Computed values

[r2SCAN+rVV10] vacuum-separated ZrO2 (111) slab containing 5 cation planes and constructed from the non-centrosymmetric orthorhombic structure (space group Pca2_1), polar c axis, NH2⁻ groups added to the positive face and H⁺ ions to the negative face, 1 of each per 46 Å² surface cell (remark: not checked against measurements): average cation Bader charge in cation layer 1 (counted from the positive polar surface) = 2.64 e, average cation Bader charge in cation layer 2 (counted from the positive polar surface) = 2.68 e, average cation Bader charge in cation layer 3 (counted from the positive polar surface) = 2.68 e, average cation Bader charge in cation layer 4 (counted from the positive polar surface) = 2.69 e, average cation Bader charge in cation layer 5 (counted from the positive polar surface) = 2.65 e
[r2SCAN+rVV10] slab model of the monoclinic Hf0.5Zr0.5O2 (111) surface (P21/c, free-standing, 5 cation layers), Hf/Zr in alternate layers, double-sided adsorption, 6 H2O per side, cell area 49 Å² (remark: not checked against measurements; some molecules are loosely bound and turn easily; sensitive to the arrangement of H): layer-averaged cation Bader charge (cation layer 1, numbered from the side with the higher vacuum level) = 2.67 e, layer-averaged cation Bader charge (cation layer 2, numbered from the side with the higher vacuum level) = 2.66 e, layer-averaged cation Bader charge (cation layer 3, numbered from the side with the higher vacuum level) = 2.66 e, layer-averaged cation Bader charge (cation layer 4, numbered from the side with the higher vacuum level) = 2.66 e, layer-averaged cation Bader charge (cation layer 5, numbered from the side with the higher vacuum level) = 2.68 e